Calculated properties

Calculations on a neutral platinum-on-phosphorus antisite (Pt$_\text{P}$) in PtK$_4$P$_2$ (R$\bar{3}$m) (simulation box of 28 atoms) with DFT-PBEsol yield a density of electronic states g(E) within roughly 0.4 eV on either side of the Fermi level of 0.703 states/eV per atom.

Calculations on MoNbTaP$_3$(010) surface (Cm) (8.2 Å thick film) with DFT-HSE06 yield a density of electronic states g(E) within roughly 0.2 eV on either side of the Fermi level of 0.461 states/eV per atom.

With DFT-HSE06, we obtain for AuYSi (Cmc2$_1$) a density of electronic states g(E) within roughly 0.4 eV on either side of the Fermi level of 0.340 states/eV per atom.

With DFT-HSE06, we obtain for Ge substituting for Ga (site 1 of 3) in GaAlAsSb (Cm) (1 in 9) a theoretical HOMO-LUMO gap of 0.000 eV.

With DFT-r2SCAN, we obtain for a cadmium substitutional on calcium (Cd$_\text{Ca}$) in InPdPtCa (F$\bar{4}$3m) (on 1 of 8 sublattice sites) a substitutional energy of 0.83 eV.

With LAK, we obtain for Pb$_4$AsI$_5$ (C2/m) a m$_h$* (harmonic average over directions) of 0.276 m_0.

Calculations on ZnCa$_5$O$_6$(010) surface (C2/m) (10.0 Å thick film) with HISS yield a theoretical E$_{gap}$ of 3.68 eV.

Calculations on a sheet of ZrHfSe$_2$Te$_2$ (Pm) (4-layer-thick film) with HSE06+D3(BJ) yield a theoretical E$_{gap}$ of 0.21 eV.

Calculations on the (001) surface plane of PdPS (palladium phosphide sulfide) (P2$_1$3) (11.6 Å thick film) with rMS-RPBEl (remark: doubtful: it includes the strain energy of another functional's geometry) yield a γ$_{surf}$ of 0.19 J/m2.

Calculations on CoRhScSi$_2$(100) surface (I$\bar{4}$m2) (7.7 Å thick film) with DFT-r2SCAN yield a density of electronic states g(E) within roughly 0.2 eV on either side of the Fermi level of 0.591 states/eV per atom.

Calculations on Zn$_2$NiSc$_3$ (P4/mmm) with DFT-r2SCAN yield a length of lattice vector a of 3.251 Å, a cell length c of 9.911 Å, a mass density of 5.142 g/cc, a mean NN distance of 2.809 Å and a shortest nearest-neighbor distance of 2.757 Å.

With DFT-r2SCAN, we obtain for Au$_2$Cs$_4$AsSb (Amm2) a length of lattice vector a of 7.038 Å, a b-axis lattice constant of 11.44 Å and a cell length c of 7.905 Å.

With DFT-r2SCAN, we obtain for a chlorine substitutional on bromine (Cl$_\text{Br}$) in MnFrBr$_3$ (P6$_3$/mmc) (on 1 of 18 sublattice sites) (remark: not the ground state) a length of lattice vector a of 7.764 Å, a cell length c of 6.527 Å, an avg. dopant–NN distance (2 neighbors) of 2.528 Å and a volumetric strain based on volume per atom of -0.585 %.

With DFT-r2SCAN, we obtain for the (010) surface of Pb3Zn2S5 (C2/m) (6.1 Å film) a theoretical E$_{gap}$ of 0.97 eV.

Calculations on a neutral beryllium vacancy defect (Vac$_\text{Be}$) in zinc-blende beryllium polonide (supercell size: 32 atoms, chemical potential limit: Be-rich) with DFT-r2SCAN yield a ΔE$_f$ of 1.35 eV.

Calculations on a tellurium substitutional on tantalum (Te$_\text{Ta}$) in Ta$_2$O$_5$ (ditantalum pentoxide) (Cmmm) (12.5% Te doping) with DFT-HSE06 yield a theoretical max. energy gap near E$_F$ of 1.827 eV and a theoretical HOMO-LUMO gap of 0.000 eV. As measured, undoped Ta2O5 (phase not stated) has a band gap of 3.9 eV.

Calculations on CaP$_4$(010) surface (P2$_1$/c) (12.9 Å thick film) with HISS yield an E$_{vac}$ − E$_{VBM}$ of 5.03 eV.

Calculations on the (10-11) surface of MgNi2In4 (R-3m) (7.4 Å film) with DFT-HSE06 (remark: doubtful) yield a density of electronic states g(E) within roughly 0.2 eV on either side of the Fermi level of 0.418 states/eV per atom.

With PET-OMAD-S (machine-learned potential), we obtain for AlGa$_2$B$_2$As$_5$ (R3m) a Voigt–Reuss–Hill shear modulus of 47.87 GPa, an aggregate Young's modulus Y (VRH) of 120.6 GPa, a C$_{11}$ of 147.1 GPa, a C$_{12}$ of 49.19 GPa, a C$_{13}$ of 43.36 GPa and a C$_{33}$ of 188.9 GPa.

Calculations on Cu$_3$AsS$_3$Se (Cm) with DFT-r2SCAN yield a length of lattice vector a of 13.01 Å, a b-axis lattice constant of 15.02 Å and a cell length c of 7.572 Å.

With DFT-HSE06, we obtain for AlZn$_4$Pd$_5$(110) surface (P4/mmm) (4.4 Å thick film) a theoretical E$_{gap}$ of 0.00 eV.

With DFT-PBEsol, we obtain for a trigonal UCu<sub>2</sub>P<sub>2</sub>(11-20) slab (P-3m1) (3.8 Å slab) a largest atomic spin magnetic moment of 1.849 Bohr magnetons.

Calculations on La2PtN2 (I4/mmm) with MACE-MPA-0 (machine-learned potential) yield a compression modulus of 93 GPa.

Calculations on a titanium substitutional on scandium (Ti$_\text{Sc}$) in ScY$_4$As$_5$ (I4/m) (on 1 of 4 sublattice sites) with DFT (LDA) yield a density of electronic states g(E) within roughly 0.4 eV on either side of the Fermi level of 0.186 states/eV per atom.